First-principles data

Crystal	Symmetry	Case	Method	Result
4H-SiC	P6₃mc, No. 186	O substitutional on C (OC), 4H polytype, charge +1, spin 1/2, on the hexagonal site of C, about Cs symmetry, nucleus: C with 4 Si at 1.85 to 1.88 Å, 1.85 Å from the atom with the most spin	DD-PBE0 on HSE06 geometries	isotropic HFCC for ¹³C 1.42 MHz; dipolar part of the ¹³C hyperfine interaction, (A∥ − A_iso)/2 3.36 MHz; net unpaired spin inside the atomic Voronoi polyhedron 0.037 electrons
cubic diamond (C)	-	C-H pair (Cᵢ–Hᵢ), charge 0, spin 1/2, about Cs symmetry, nucleus: C with 4 C at 1.41 to 1.58 Å, 1.41 Å from the atom with the most spin	HSE06 hybrid DFT	isotropic HFCC for ¹³C -26.1 MHz; dipolar part of the ¹³C hyperfine interaction, (A∥ − A_iso)/2 -1.45 MHz; net unpaired spin inside the atomic Voronoi polyhedron -0.002 electrons; site-projected net spin of s character (PAW sphere) -0.004 electrons; p-orbital spin population in the atom's PAW sphere -0.018 electrons